Simulation summary

When CuTiSc (space group P4/nmm) is calculated with PBEsol, the formation energy is -0.1 eV/atom.
When AlRu₃Ti₂ (space group P4/mmm) is calculated with PBEsol, the basal-plane resistivity due to electron-phonon scattering at 300 K is 9.573 μΩ·cm, the c-axis ρ_e-ph at 300 K is 10.22 μΩ·cm, the EPC constant λ is 0.269 and the mean free path l_e of conduction electrons at 300 K is 15.01 nm.
When GaHgI₄ (space group P-1) is calculated with rVV10, the formation energy is -0.7 eV/atom.
We ran HSE06+BSE on KHCl₂ (space group I4/mcm) (on the lattice of KHBr2) and found that its binding energy of the first direct exciton is 1.168 eV, its photon energy of the first optically allowed exciton resonance is 5.258 eV and its refractive index at λ = 589 nm from the Bethe–Salpeter equation is 1.722.